ScOsGe in P-62m by PBEsol -> G-modulus 90 GPa, elastic modulus 231 GPa
K5InSe4 in P21/c by r²SCAN+rVV10 -> G-modulus 6 GPa, elastic modulus 16 GPa
NbW3 in Immm by r²SCAN -> G-modulus 127 GPa, elastic modulus 331 GPa
PdAs2 in C2/c by r²SCAN -> G-modulus 46 GPa, elastic modulus 118 GPa
ScCuZnAsP in P3m1 by r²SCAN -> G-modulus 53 GPa, elastic modulus 134 GPa
ScVC2 in P-6m2 by r²SCAN -> G-modulus 146 GPa, elastic modulus 355 GPa
Tl4AgGaTe4 in P-42m by r²SCAN -> G-modulus 3 GPa, elastic modulus 9 GPa
Tl4RaSe7 in Pmn21 by r²SCAN+rVV10 -> G-modulus 9 GPa, elastic modulus 25 GPa
Li2Zr3N4 in R-3m by r²SCAN -> G-modulus 133 GPa, elastic modulus 320 GPa
MgPdO3 in P-31c by r²SCAN+rVV10 -> G-modulus 66 GPa, elastic modulus 174 GPa
BaCu2O4 in Pnma by r²SCAN+U -> G-modulus 26 GPa, elastic modulus 68 GPa
CaAl3 in R-3m by r²SCAN -> G-modulus 36 GPa, elastic modulus 90 GPa